Calculated properties

interstitial oxygen in low-density amorphous InGaZnO4 (5.24 g/cm³), site hosting a peroxide anion at net defect charge 0, cation–O distances 1.86 Å (Ga) and 2.18 Å (In) for one atom, 2.02 Å (Zn) and 2.18 Å (In) for the other / DD-PBE0 (remark: a learned potential made the glass; not checked against measurements, and a related check on crystals missed; a single hole may be bound too weakly; one site in one model) / effective correlation energy U: -0.73 eV
free-standing (001) slab of polar orthorhombic (Pca21) Hf0.5Zr0.5O2 with 6 cation layers, Ps along c, interleaved Hf and Zr atomic layers, H⁺(ads) on the negative surface and NH2⁻(ads) on the positive, 1 each per 26 Å² cell / r²SCAN+rVV10 (remark: not checked against measurements; sensitive to the arrangement of H) / vacuum level at the polarization's positive face minus that at its negative face: -1.24 eV